Simulation summary

β-Si3N4(0001) surface bearing 6.0 OH and 6.0 NH per nm², with adsorbed WF6, molecular adsorbate, areal density 0.67 nm⁻²
functional: r2SCAN+rVV10
remark: not checked against measurements; the surface is metastable, as it has a lower form; a bond of the surface opens
adsorption energy (negative if bound): -0.71 eV

isolated neutral Ta–Os diatomic system, zero of energy at infinitely separated atoms, lowest electronic state obtained
functional: scalar-relativistic r2SCAN
remark: not checked against measurements; lacks spin-orbit coupling, which matters here
interaction energy (1.1 Å apart): 158.7 eV
interaction energy (1.2 Å apart): 93.30 eV
interaction energy (1.3 Å apart): 53.27 eV
interaction energy (1.4 Å apart): 28.70 eV
interaction energy (1.5 Å apart): 13.67 eV
interaction energy (1.6 Å apart): 4.613 eV

nitrogen vacancy (V_N) in the vicinity of the Si4O5N2/Si(001) interface, interface 1, depth 1.7 Å into a-Si4O5N2, 3 silicon neighbors
functional: DFT-HSE06
remark: one site in one model; not converged with the cell's size; this method missed its lab check; includes rebonding
mass-weighted displacement ΔQ between the charge states (+1/-1): 10.1 amu^½ Å

Si(100)-(2×1), with one NH2 and one H on each dimer, and every NH2 on the same side of the row, band of the rock of CH3 bonded to Si (the 2nd highest in wavenumber of 3 such; 2 modes per cell) at the reacting site after the step N-H* + SiMe3(NMe2) → N-SiMe3* + HNMe2, 1.2 nm² cell
functional: r2SCAN+rVV10
remark: the product may have lower forms
harmonic wavenumber of the band's lowest mode: 755 cm-1
harmonic wavenumber of the band's highest mode: 760 cm-1

gas-phase abstraction SiH(N(CH3)2)3 + OH → Si(N(CH3)2)3 + H2O
functional: ωB97M-V//ωB97X-D3(BJ)
reaction enthalpy at 298 K: -88.7 kJ/mol
Gibbs energy of reaction at 100 °C and 1 bar: -101.3 kJ/mol
Gibbs energy of reaction at 200 °C and 1 bar: -104.4 kJ/mol
Gibbs energy of reaction at 300 °C and 1 bar: -107.3 kJ/mol
Gibbs energy of reaction at 400 °C and 1 bar: -110.1 kJ/mol

free-standing (001) slab of polar orthorhombic (Pca21) HfO2 with 6 cation layers, c as the polar axis, uptake of 2 H2O per surface plus transfer of 1 H⁺ from the positive to the negative surface, cell area 26 Å²
functional: r2SCAN+rVV10
remark: not checked against measurements
change from the bulk in the spacing between cation layers 1 and 2 (counted from the polarization's positive face): -0.2 %
change from the bulk in the spacing between cation layers 2 and 3 (counted from the polarization's positive face): -0.5 %
change from the bulk in the spacing between cation layers 3 and 4 (counted from the polarization's positive face): -0.2 %
change from the bulk in the spacing between cation layers 4 and 5 (counted from the polarization's positive face): 0.1 %
change from the bulk in the spacing between cation layers 5 and 6 (counted from the polarization's positive face): -0.5 %

amorphous In-Ga-Zn oxide (In:Ga:Zn = 3:1:2), Ga atom (bonded to 4 O at 1.80 to 1.95 Å), defect-free, quenched sample 7
functional: LAK on r2SCAN geometries
remark: such values missed their lab check; a learned potential made the glass
quadrupole coupling C_Q of ⁷¹Ga: 22.5 MHz

the gas-phase dissociation InH2Et⁺ → InHEt⁺ + H
functional: ωB97M-V//ωB97X-D3(BJ)
remark: not checked against measurements
dissociation energy at 0 K: 0.97 eV

TiP-type zirconium monophosphide, r2SCAN-relaxed structure
functional: DFT-HSE06
ballistic conductance per area (across the (0001) plane): 0.229 ×10¹⁵ S/m²
ballistic conductance per area (across the (10-10) plane): 0.308 ×10¹⁵ S/m²
ballistic conductance per area (across the (11-20) plane): 0.315 ×10¹⁵ S/m²
ballistic conductance per area (across the (10-11) plane): 0.305 ×10¹⁵ S/m²

amorphous InGaZnO4 of low density (5.53 g/cm³), Zn atom (bonded to 5 O at 1.94 to 2.18 Å), defect-free, quenched sample 5
functional: DFT-r2SCAN
remark: such values missed their lab check; a learned potential made the glass; the sign means little, as η is near 1
quadrupole coupling C_Q of ⁶⁷Zn: -18.6 MHz
field-gradient asymmetry η: 1

the reaction Al(C2H5)I* → AlI* + C2H5* on Al-terminated Al3Ta(110)
functional: RPBE//rev-vdW-DF2
remark: the saddle has no imaginary mode on a rigid slab
activation barrier from the adsorbed reactant: 0.76 eV

clean Mo(110), adsorbed product of the step OH* → O* + H* (earlier: OH is adsorbed alone), adsorbed at an areal density of 0.89/nm²
functional: r2SCAN on r2SCAN+rVV10 geometries
remark: the product may have lower forms
work function with the adsorbate: 4.64 eV

an extra Ru atom in amorphous LaAlO3, charge -1, Fermi level at mid-gap, mean over cells' lowest sites
functional: DFT-r2SCAN
remark: not checked against measurements; a learned potential made the glass
solution energy (against bulk Ru): 4.62 eV
solution energy (against a free Ru atom): -1.65 eV

amorphous oxide of Ga and Zn in the atomic ratio 5:1, O atom (bonded to 2 Ga and 1 Zn; 3.58 Å from the defect) at interstitial H (charge -1; as H on metal; nearest metals Ga at 1.6 Å, Ga at 2.5 Å, Ga at 2.8 Å, Ga at 3.0 Å and Ga at 3.3 Å)
functional: DFT-r2SCAN
remark: such values missed their lab check; a learned potential made the glass; usually not the lowest form at this charge
quadrupole coupling C_Q of ¹⁷O: 6.04 MHz
field-gradient asymmetry η: 0.55

clean W(110), reaction SiMe3(NMe2) → C5H14NSi* + H* (by C-H scission; SiMe3(NMe2) = (dimethylamino)trimethylsilane), 1.13 nm² periodic slab, gas held at 10 Pa
functional: transition-state theory on r2SCAN+rVV10
remark: this method missed its lab check on sticking probabilities; assumes that the H is carried off
log10 of the net rate per site in s⁻¹, ignoring competing reactions (150 °C): 4.4
log10 of the net rate per site in s⁻¹, ignoring competing reactions (250 °C): 4.3
log10 of the net rate per site in s⁻¹, ignoring competing reactions (350 °C): 4.3
log10 of the net rate per site in s⁻¹, ignoring competing reactions (450 °C): 4.2

aqueous conversion of [Fe(C3H7NO2)(OH)(H2O)4]²⁺ (octahedral, sextet, ligand bound by 1 carboxyl O, protonated at amine N) to [Fe(C3H7NO2)(OH)(H2O)3]²⁺ (trigonal bipyramidal, sextet, ligand bound by 1 carboxyl O, protonated at amine N), balanced by liquid water; ligand, in any protonation state: β-alaninate
functional: PBE0-D3(BJ)/SMD//B3LYP-D4 with no outer waters
remark: not checked against measurements
standard Gibbs energy change at 25 °C: 8.3 kJ/mol

w-AlN:Sc with Sc at 33.3% of cation sites, (0001)-oriented film at +3% biaxial strain, single Al32Sc16N48 special quasirandom structure
functional: DFT-r2SCAN
remark: not checked against measurements
lattice constant a: 3.361 Å
lattice constant c: 4.803 Å

aqueous equilibrium [Ce(H2PO4)(H2O)7]²⁺ + H2O ⇌ [Ce(HPO4)(H2O)8]⁺ + H⁺, ligand, in any protonation state: phosphate
functional: r2SCAN-D4/SMD//B3LYP-D4 with 12 explicit outer waters
remark: the same calculation in ωB97M-V/SMD missed its lab check; the method's mean absolute error on like measurements is 2.6 log units; Ce's f orbital was held fixed, which can move it by several kJ/mol
pKa at 25 °C: 0.0

aqueous Ge–O cleavage intermediate of GeH2(SiH3)-OH (cluster model for SiGe) with HF as the attacking reagent, 3 further explicit waters, etchant at 1 mol/L, associative path; at this point: adduct
functional: B3LYP-D4/C-PCM
Ge-O distance (bond to the leaving group): 2.433 Å
Ge-F distance (new bond): 1.902 Å
angle between the new bond and the bond to the leaving group: 178 degrees

Ga2O3 with an amorphous structure, O atom (bonded to 3 Ga; to 4 Ga without the defect; 2.54 Å from the defect) at an O vacancy (charge 0; the missing O was bonded to 3 Ga; nearest metals Ga at 1.5 Å, Ga at 1.6 Å, Ga at 2.2 Å, Ga at 3.4 Å and Ga at 3.5 Å)
functional: DFT-r2SCAN
remark: not checked against measurements; a learned potential made the glass; with the core hole its sign may differ
initial-state O 1s binding-energy shift (relative to its element's mean in the defect-free film): -0.06 eV
initial-state O 1s binding-energy shift (relative to the same atom without the defect): -0.10 eV

TiCl4 + SiH2I2 → TiCl3I + SiH2ClI TS (ligand exchange, gas phase), singlet-state reaction
functional: ωB97X-D3(BJ)
Si-Cl distance (forming bond): 2.28 Å
Si-Cl Mayer bond order (forming bond): 0.70

gallium arsenide (GaAs), P_Ga defect, zero net charge
functional: DFT-PBEsol
remark: from a small supercell, whose images affect the defect strongly
distance from P to As (the 4 nearest As): 2.48 Å

SiH2(NHtBu)2 adsorbed on hydroxylated anatase TiO2(001), with 4.7 terminal OH per nm², molecular adsorbate, areal density 0.39 nm⁻²
functional: r2SCAN+rVV10
remark: the real surface's reconstruction is left out; at best metastable, as a reacted form is lower in r2SCAN+rVV10
net Bader charge on the adsorbate: 0.21 e
vacuum level shift on adsorption: -0.61 eV

clean TiN(100), HfCl4 adsorbed on a full inhibitor layer of pyridine (bound by pyridine → C5H4N* + ½ H2; 4.5 per nm²), less one molecule per cell,, 1.78 nm² periodic slab, gas held at 10 Pa
functional: transition-state theory on r2SCAN+rVV10
remark: not checked against measurements; with estimated vibrations
log10 of the equilibrium fractional coverage by the intact molecule, ignoring reactions (250 °C): -3.0

polar-face SiO2/4H-SiC structure with one Si atom near the interface replaced by C, 5.8 Å deep in 4H-SiC, interface 1, Si-face (0001) 4H-SiC/SiO2
functional: DFT-r2SCAN
remark: one site in one model; one charge is only metastable; the same calculation in HSE06 missed its lab check
transition level above valence band of 4H-SiC (+1/0): -0.37 eV

In in place of one Ni atom 3.8 Å below the Ni-terminated δ-Ni2Si(100) surface, axes b < a < c, In relaxes off the site
functional: BEEF-vdW on rescaled rev-vdW-DF2 geometries
remark: the same calculation in rev-vdW-DF2 missed its lab check on pure metals; the clean slab may be magnetic; a host atom moved far off its site
substitution energy (In taken from gaseous InH3 minus 3/2 H2, Ni returned to ferromagnetic solid Ni): 0.67 eV

Al(CH3CH(CH2)CH3)2Cp adsorbed on the Al/Rh-terminated RhAl(110) surface
functional: detailed balance with unit sticking on rev-vdW-DF2
remark: this method missed its lab check on binding energies; some starts fell apart, so it may be short-lived
log10 of the desorption rate constant in s⁻¹ (200 °C): -7.5
log10 of the desorption rate constant in s⁻¹ (300 °C): -2.6
log10 of the desorption rate constant in s⁻¹ (400 °C): 0.7

L12 Cu3Au in Pm-3m, (001)-oriented single crystal, current in the (001) plane at 90° to [100], completely diffuse boundary scattering at the surfaces
functional: r2SCAN + a Boltzmann size-effect model
remark: not checked against measurements; its bulk resistivity comes from a calculation that missed its lab check
thin-film resistivity at 295 K (5 nm thick): 9.14 μΩ cm
thin-film resistivity at 295 K (10 nm thick): 6.66 μΩ cm
thin-film resistivity at 295 K (20 nm thick): 5.05 μΩ cm

F-substituted AlN(0001) (6.0 NH2 replaced per nm², top Al initially 75% NH2-capped and 25% NH3-capped), removal of one surface atom as AlF3(g), 1.00 nm^2 surface supercell
functional: r2SCAN+rVV10
remark: not checked against measurements; an upper bound; the polar slab has an unscreened field
removal energy (at the easiest site found, with any ligands taken from the surface): 8.59 eV

amorphous InGaZnO_x (In/Ga/Zn molar ratio 10/1/1), In atom (bonded to 5 O at 2.01 to 2.23 Å), defect-free, melt-quenched sample 2
functional: HSE06 on r2SCAN geometries
remark: such values missed their lab check, which had only other elements; a learned potential made the glass
quadrupole coupling C_Q of ¹¹⁵In: 360 MHz

HfZrO4 in Pc, Al on Zr's site next to a vacancy of O, polar orthorhombic phase, Hf and Zr in alternate (001) planes, charge +2, spin 1/2, on the O site with 2 Hf and 2 Zr at a mean 2.19 Å, about C1 symmetry, nucleus: Zr with 7 O at 2.04 to 2.29 Å, 3.69 Å from the atom with the most spin
functional: DFT-HSE06
remark: the isotropic part is numerically unsure by about 3 MHz; the isotropic part lacks core polarization
isotropic ⁹¹Zr hyperfine coupling a: 3.12 MHz

B–O bond scission by HF(aq) in the B(OH)2-OSi(OH)3 cluster model of borosilicate glass, 3 additional explicit H₂O, etchant at 1 mol L⁻¹, associative reaction path
functional: DLPNO-CCSD(T)/CBS//B3LYP-D4 plus ωB97M-V/SMD solvation
remark: this method missed its lab check; in ωB97M-V/SMD it lies below a neighboring minimum, so is no barrier from that side
Gibbs energy of the second transition state relative to the separated reactants (H transfer, 25 °C): 36.7 kJ/mol